| formula | system | theory | remark | C_Q(¹⁷O) [MHz] | asymmetry parameter η of the electric field gradient tensor |
|---|---|---|---|---|---|
| amorphous InGaZnO4 | O atom (bonded to 3 In and 1 Ga; 3.43 Å from the defect) at interstitial H (charge -1; as a hydroxyl; nearest metals Ga at 2.2 Å, Ga at 2.5 Å, Ga at 2.7 Å, Zn at 2.8 Å and In at 3.0 Å) | DFT (r2SCAN) | such values missed their lab check; a learned potential made the glass; metals trap two of the electrons, and in HSE06 such forms are almost never as stable as charge +1; includes a lasting rearrangement of the glass | -2.55 | 0.51 |